Simulation summary

LDA run on zirconium(IV) telluride, two-dimensional (2D) nanosheet, using the TiTe2 cell parameters finished: work function φ = 4.79 eV
LDA run on YCI, two-dimensional (2D) nanosheet, uniaxial strain of +4.5% in the sheet plane, transverse to the shortest primitive vector, no Poisson relaxation finished: work function φ = 4.77 eV
PBEsol run on SbVSe4, two-dimensional (2D) nanosheet, uniaxial ΔL/L_0 = -1.6% along the in-plane direction orthogonal to a shortest lattice vector finished: work function φ = 5.23 eV
r2SCAN run on tantalum disulphide, two-dimensional (2D) nanosheet finished: work function φ = 6.06 eV
PBEsol run on Fe2SbPSe6, sheet, +1.5% biaxial strain in its plane (remark: doubtful) finished: work function φ = 4.55 eV
r2SCAN+rVV10 run on TaMoTe4, two-dimensional (2D) nanosheet finished: work function φ = 5.11 eV
BLYP run on WMoTe4, two-dimensional (2D) nanosheet finished: work function φ = 4.23 eV
PBEsol run on Nb2Se2STe, two-dimensional (2D) nanosheet, uniaxial ΔL/L_0 = -1% along the in-plane direction orthogonal to a shortest lattice vector (remark: doubtful) finished: work function φ = 5.31 eV